First-principles data

formula, symmetry, case, method, "near-Fermi-level density of states (DOS, window half-width ≈ 0.2 eV) [states/eV per atom]"
CaPd₂As₂ (calcium palladium arsenide), I4/mmm, under biaxial strain of +3% in the (001) plane, LDA, 0.372